DFT results

r2SCAN+SOC gives a (100) slab of LaCuS$_{2}$ (Pnma, no. 62) (21.5 Å thick film) (remark: doubtful: it includes the strain energy of another functional's geometry) a γ$_{surf}$ of 0.54 J m⁻².
r²SCAN gives a (10$\bar{1}$1) slab of Na$_{2}$ThAs$_{2}$ (P$\bar{3}$m1, no. 164) (13.7 Å thick film) a γ$_{surf}$ of 1.44 J m⁻².
LDA gives a (110) slab of TaFe (Pm$\bar{3}$m, no. 221) (10.7 Å thick film) a γ$_{surf}$ of 2.59 J m⁻².
MEAM (force field) predicts that a (100) slab of TiV$_{5}$ (Cmmm, no. 65) (10.8 Å thick film) has a γ$_{surf}$ of 2.19 J m⁻².
HSE predicts that the (100) surface of Pt2AgZn2 (P4/mbm) (11.0 Å film) (remark: doubtful: it includes the strain energy of another functional's geometry) has a γ$_{surf}$ of 1.50 J m⁻².
SevenNet-l3i5 (machine-learned potential) gives a (100) slab of La$_{3}$Pd (Pnma, no. 62) (3.6 Å thick film) a γ$_{surf}$ of 0.66 J m⁻².
r²SCAN gives a (001) slab of ZrIr$_{4}$Sn$_{6}$ (I$\bar{4}$2m, no. 121) (4.8 Å thick film) a γ$_{surf}$ of 1.21 J m⁻².
GGA-PBEsol gives a (001) slab of NbIrB$_{3}$ (Cmcm, no. 63) (6.3 Å thick film) a γ$_{surf}$ of 2.89 J m⁻².
PET-OMat-S (machine-learned potential) predicts that a (010) slab of Cs$_{2}$CdAsH (P2$_{1}$/m, no. 11) (6.7 Å thick film) has a γ$_{surf}$ of 0.27 J m⁻².
SevenNet-l3i5 (machine-learned potential) gives a (101) slab of ZrTa$_{2}$Fe$_{3}$ (P4/mmm, no. 123) (11.6 Å thick film) a γ$_{surf}$ of 2.10 J m⁻².
PET-OMat-S (machine-learned potential) gives the (100) surface of V2MoO6 (P42/mnm) (9.3 Å film) a γ$_{surf}$ of 1.11 J m⁻².
EAM (force field) gives a (0001) slab of Ta$_{2}$Co$_{3}$Au$_{2}$ (R$\bar{3}$m, no. 166) (6.6 Å thick film) a γ$_{surf}$ of 0.70 J m⁻².
MS0 predicts that the (110) surface of Ti2WRu (P4/mmm) (4.3 Å film) (remark: doubtful: it includes the strain energy of another functional's geometry) has a γ$_{surf}$ of 2.65 J m⁻².
PET-OMAD-S (machine-learned potential) gives a (010) slab of Ti$_{2}$GaSi$_{3}$ (Amm2, no. 38) (5.3 Å thick film) a γ$_{surf}$ of 2.12 J m⁻².
GGA-PBEsol gives a (11$\bar{2}$0) slab of Ni$_{2}$Sn (P6$_{3}$/mmc, no. 194) (8.5 Å thick film) a γ$_{surf}$ of 1.39 J m⁻².
HISS predicts that the (001) surface of La2PdAl2 (C2/m) (9.2 Å film) (remark: doubtful: it includes the strain energy of another functional's geometry) has a γ$_{surf}$ of 1.06 J m⁻².